FrPbF3 [R3c], Sn substituting for Pb, 1 in 6 by optPBE-vdW (remark: doubtful) → substitution energy 0.3 eV
Ti3SiO8 [Cm], neutral Ti_i, 36-atom host supercell, chemical potentials taken from the elemental phases by DFT-HSE06 (remark: doubtful: it includes the strain energy of another functional's geometry) → formation energy -0.2 eV
Ag4Al3 [Immm] by WC → density of states within about 0.2 eV of the Fermi level 0.291 states/eV per atom
In3Ga2PSb4 [Imm2], (100) surface, 6.6 Å film by DFT-r2SCAN → theoretical band gap 0.2 eV
Mg3Zn5S5Se3 [Pm], As_Se (site 3 of 3), 1 of 6 replaced by LMBJ (remark: doubtful: the moment doesn't fit the electron count, so bands are partly filled on this k-mesh) → net spin moment of the cell 0.778 μB, largest spin moment on one atom 0.259 μB
Rb2GeClBr3 [Immm], (100) surface, 5.2 Å film by DFT-PBEsol → electron affinity 2.8 eV
Zr2TaWC4 [P2/m], neutral Va_Zr (site 1 of 2), 32-atom host supercell, chemical potentials taken from the elemental phases by DFT-PBEsol → formation energy 5.9 eV
Co3Si [P63/mmc] by r²SCAN+SOC → density of states within about 0.4 eV of the Fermi level 1.070 states/eV per atom
Ba2Mg3Pt2 [C2/m] by DFT-PBEsol → density of states within about 0.2 eV of the Fermi level 0.471 states/eV per atom
Ti6CSb2 [Fm-3m], (111) surface, 4.8 Å film by DFT-r2SCAN → density of states within about 0.2 eV of the Fermi level 1.133 states/eV per atom
BaIr8P4 [I4/m] by DFT-PBEsol → density of states within about 0.4 eV of the Fermi level 0.411 states/eV per atom, shear modulus (Hill average) 88.18 GPa, Young's modulus (Hill average) 234.3 GPa, elastic constant C11 344.5 GPa, elastic constant C12 185.3 GPa, elastic constant C13 175.3 GPa
GaSeF [Pnnm], 2D slab, 1 monolayer by GW (G₀W₀@r²SCAN) → theoretical smallest direct gap 5.616 eV
SrSnS2(0 0 1) surface [P21/m], film thickness 11.8 Å by HISS → theoretical smallest direct gap 0.992 eV
Mo2As2P [Cm] by DFT-PBEsol → theoretical band gap 0.0 eV
VPd2, (100) slab, t ≈ 12 Å, outermost Pd atoms replaced with Pt by vdW-DF2 → density of states within about 0.2 eV of the Fermi level 0.985 states/eV per atom
Sr2Ru3O8 [C2/m], (110) surface, 10.8 Å film by DFT-r2SCAN → surface energy 1.0 J/m2
TiAu2Zn2(0 1 0) surface [Cmcm], film thickness 8.6 Å by HSEsol → theoretical band gap 0.0 eV
MgAlGaTe4 [C2] by MACE-MPA-0+D3(BJ) (machine-learned potential) → energy of mixing from MgGa2Te4 and MgAl2Te4 in the I-4 structure 0.431 meV/atom
PbSe2 [Pa-3], Te_Se, 1 of 16 replaced by PET-MAD-S 1.6 (machine-learned potential) → substitution energy 0.2 eV
KLi2F3 [I4/mmm], neutral Va_F (4-fold site), 54-atom host supercell, chemical potentials taken from the elemental phases by DFT-HSE06 (remark: doubtful: it includes the strain energy of another functional's geometry) → formation energy 6.9 eV
CdZn3Te4(0 1 0) surface [Cm], film thickness 6.5 Å by DFT-PBEsol → electron affinity 3.7 eV
La3NbO7 [Cmcm], Bi_Nb, 1 of 4 replaced by r²SCAN+D3(BJ) → theoretical widest gap near the Fermi level 2.865 eV, theoretical gap between filled and empty levels 2.865 eV [expt.: undoped La3NbO7 (phase not stated): band gap = 3.9 eV (powder)]
CsRbZn2P2 [P-3m1] by HISS → theoretical smallest direct gap 1.725 eV, hole mass (harmonic mean over directions) 0.243 m_e
Cu3Al [P63/mmc], (0001) surface, 8.4 Å film by HSE12s → work function 4.7 eV
MoPt2Ge3 [Pmc21] by WC → density of states within about 0.4 eV of the Fermi level 0.270 states/eV per atom
Ge2Si [I41/amd], (101) surface, 11.6 Å film, hydrogen-capped by DFT-r2SCAN → distance between the film's outermost nuclei other than H 10.49 Å, shortest distance between two atoms other than H 2.388 Å
Ti2Ni3 [Cmcm] by DFT-PBEsol → bulk modulus 183 GPa
Pb3SnSe2Te2 [P4mm], Ag substituting for Sn, 1 in 4 by r²SCAN+rVV10 → theoretical gap between filled and empty levels 0.000 eV
BiSbTe [Pnma], neutral Bi_Te, cell size N_atoms = 24 by DFT-PBEsol → theoretical gap between filled and empty levels 0.000 eV
Ti2VMo2, (0001) slab, thickness t ≈ 14 Å (ordered-cell indices) by DFT (LDA) → density of states within about 0.2 eV of the Fermi level 1.241 states/eV per atom
In4NP3 [Pmm2], neutral In vacancy (next to 1 N), 32-atom cell, from the pure elements by DFT-r2SCAN → formation energy 4.7 eV
Zr2Mo3Ge4 [P21/c], (100) surface, 12.8 Å film by DFT-HSE06 → theoretical band gap 0.0 eV